First-principles data

Al (space group Fm-3m), one phosphorus atom captured by a single vacancy, vacancies in equilibrium, under 1 bar of P2, if no compound forms by PBEsol on rescaled r²SCAN geometries (remark: not checked against measurements; beyond the dilute limit, so only a formal value) -> log10 of the equilibrium concentration of dissolved P in atoms per host atom at 100 °C 6.6, log10 of the equilibrium concentration of dissolved P in atoms per host atom at 400 °C 2.4, log10 of the equilibrium concentration of dissolved P in atoms per host atom at 800 °C 0.5